Computed values

Crystal & Space group & Case & Theory & Result \\
\hline
Hf2CrSi6 & #21 & - & r²SCAN & atomic volume 15 A^3/atom \\
K3MgZn2As3O12 & #5 & - & HSE06 & computed direct band gap 5.239 eV \\
SrAu2GeO4 & I222 & - & HSE06 & atomic volume 17 A^3/atom \\
L12 Au3Cu & - & biaxially strained by +2% in the (111) plane & PBEsol & average in-plane stress (σxx + σyy)/2 (tensile > 0) 3.366 GPa \\
Cs2ScI5 & #123 & ε = +1.5% along [001], all other strain components zero & HSE06 & mean nearest-neighbour distance 3.206 Å; minimum distance from I to its nearest neighbors 2.866 Å; distance from I to its farthest first-shell neighbor 2.933 Å \\
W3TaS2Se4Te2 & P3m1 & - & r²SCAN+D3(BJ) & D(E) averaged from about 0.4 eV below to about 0.4 eV above EF 0.192 states/eV per atom \\
silicon(IV) oxide & #14 & -2.25% biaxial strain in (100), no Poisson relaxation & PBEsol & total energy per atom referenced to zero strain 1.570 meV per atom; average in-plane stress (σxx + σyy)/2 (tensile > 0) -0.844 GPa \\
tristrontium dinitride & #12 & uniaxially strained by +3% along [100] & PBEsol & harmonic average of the effective mass of holes over crystal directions 1.407 mₑ; total energy per atom referenced to zero strain 1.706 meV per atom; uniaxial tensile stress (negative in compression) 0.850 GPa \\